First-principles data

the reaction HCOOH* → HCOO* + H* on Mo(321) precovered with 6.3 Br per nm², 1.11 nm² cell | rev-vdW-DF2 (remark: this method missed its lab check on clean surfaces' barriers) | activation barrier relative to the adsorbed reactant 0.33 eV | reverse reaction barrier with respect to separately adsorbed products 1.37 eV | change in transition-state energy from the clean surface, with both energies relative to the gas 0.58 eV